1. CrB-type yttrium monosilicide (Cmcm, no. 63), point defect Pt_Y, 12.5% Pt substitution: GGA-PBEsol density of states within about 0.4 eV of the Fermi level 0.518 states/eV per atom
2. NaLaS2O8 (P-1), Eu substituting for La, 1 in 4: r²SCAN calculated widest gap near the Fermi level 4.021 eV, calculated gap between filled and empty levels 0.343 eV
3. PdCuZnAl (P4mm), In substituting for Zn, 1 in 8: r2SCAN-L density of states within about 0.4 eV of the Fermi level 0.277 states/eV per atom
4. ordered In0.25Ga0.75Te0.75Se0.25 (P3m1, no. 156), point defect Bi_Se, 1 out of 4: r2SCAN+D3(BJ) (remark: doubtful) substitution energy 2.1 eV